Computed values

Compound  Theory  Remark  Result
InAlAs2 (110) with a NiP3 overlayer  r2SCAN meta-GGA  -  interface energy 1.09 J/m²
Gd2BiO2 (001) [I4/mmm] on In2S3 (001) [I4_1/amd]  r²SCAN+rVV10  this method failed a lab check: work of separation  work of separation 2.32 J/m²
Hf (0001) [P6_3/mmc] on PtTe2 (0001) [P-3m1]  r²SCAN+rVV10  -  work of separation 2.10 J/m²; shortest distance across 2.79 Å; contact potential 0.29 eV
monolayer SnSe2 in contact with PtTe2  r²SCAN+rVV10  -  unrelaxed work of separation 0.285 J/m²; spacing 3.407 Å; work function of the contact 4.382 eV; change of vacuum level on adding the sheet 0.842 eV
diamond (111) with a PdCu3 overlayer  r²SCAN with HSE06 band edges  this method failed its lab check  electron barrier 4.33 eV; hole barrier 0.96 eV
film of Cd3Be on a-HfO2  r2SCAN meta-GGA  a learned potential made the glass  work function of the parted electrode 3.995 eV; unrelaxed work of separation 1.174 J/m²
2D heterostructure MoxW1−xTe2 (x = 0.25)/MoTe2  r²SCAN+rVV10 with HSE06 band edges  -  electron barrier from the lower sheet into the upper 0.125 eV
film of Pd3Os on a-HfO2  r²SCAN with HSE06 band edges  a learned potential made the glass; doubtful  hole barrier 3.088 eV
CdSe (10-10) with a MoB overlayer  r²SCAN with HSE06 band edges  this method failed its lab check  electron barrier -0.10 eV; hole barrier 1.52 eV
Cu3Au (111)/C-terminated W2C (110) (ζ-Fe2N type) interface  r²SCAN+rVV10  -  work of separation 2.52 J/m²; work of adhesion (at most twice the metal's surface energy) 2.52 J/m²; contact angle 57 degrees; spacing 1.83 Å
Co2B (101) [I4/mcm] deposited on BAs (110) [F-43m]  r²SCAN+rVV10 with HSE06 band edges  this method failed a lab check: a barrier's change between two metals on one substrate  electron barrier 1.25 eV; hole barrier 0.51 eV
Os (0001)/PbWO4 (001) (scheelite type) interface  r²SCAN+rVV10  -  spacing 2.14 Å